At the r2SCAN+rVV10 level, the reaction C=C + HF → C(F)-CH of one molecule with one C=C bond in amorphous carbon hydrogenated to 36 at.% H (model composition C96H54) (at one 1.34 Å bond picked for a low transition state, with the attacked C bonded to 3 C, and the double bond's other C to 1 H and 2 C at angles of 116° and 128° to the bond, in the product) (remark: the glass is a bond-switching model) shows a q_Bader(attacked C) of 0.46 e, a Bader charge of the double bond's other C of 0.00 e, a Bader charge of the fluorine from the molecule of -0.66 e and a q_Bader(transferred H) of 0.06 e.